Simulation summary

With AM05, we obtain for Sn4Ni7 [P-6m2] a density of electronic states g(E) within roughly 0.4 eV on either side of the Fermi level of 0.594 states/eV per atom. Calculations on a molybdenum dopant on a hafnium site (Mo_{Hf}) in Zr3HfCN3 [Pmmm] (1 out of 4) with r²SCAN+SOC yield a density of electronic states g(E) within roughly 0.4 eV on either side of the Fermi level of 0.259 states/eV per atom. With MS2, we obtain for As substituting for Te (site 1 of 2) in MoSeTe [Pmn21] (25% As) a density of electronic states g(E) within roughly 0.4 eV on either side of the Fermi level of 0.333 states/eV per atom. With LDA, we obtain for Ge substituting for B (next to 4 N) in B4N3As [Pmm2] (12.5% Ge) a density of electronic states g(E) within roughly 0.4 eV on either side of the Fermi level of 0.138 states/eV per atom. With PBEsol, we obtain for a neutral oxygen vacancy (Vac_{O}) (next to 2 Hf and 1 Ti) in VTiHf2O8 [P2/m] (calculated in a cell of 24 atoms) a density of electronic states g(E) within roughly 0.4 eV on either side of the Fermi level of 0.336 states/eV per atom, a spin polarization near EF of 86.24 %, a net spin magnetization integrated over the cell of 4 μB and a maximum local spin moment of 1.214 μB. With SCAN, we obtain for In substituting for Si in a sheet of SiTe2 (25% In) a density of electronic states g(E) within roughly 0.4 eV on either side of the Fermi level of 0.395 states/eV per atom. With PBEsol, we obtain for a neutral lithium antisite on the magnesium site (Li_{Mg}) in Mg2Li3 [P-1] (calculated in a cell of 35 atoms) a density of electronic states g(E) within roughly 0.4 eV on either side of the Fermi level of 0.454 states/eV per atom. With LDA, we obtain for MAX-phase Ti2CGa a density of electronic states g(E) within roughly 0.4 eV on either side of the Fermi level of 0.396 states/eV per atom.